DFT results

TASK run on HfO2 in Pmn21, +1.12% shear strain between [100] and [010] (remark: doubtful) finished: electron effective mass = 1.13 m0
MACE-MPA-0 (machine-learned potential) run on CsCl-type CuZr, +4.5% uniaxial strain along [111], other dimensions held finished: minimum optical phonon frequency ω_min at the Γ point (imaginary modes negative) = 95.27 cm⁻¹
M06-SX run on Al6NP4As in P3m1, at 4 GPa finished: theoretical band gap = 1.22 eV
DFT-PBEsol run on Tl₂SCl₄Br₂ in I4/mmm, No. 139, on the lattice of Cs2SCl4Br2 finished: electron effective mass = 0.56 m0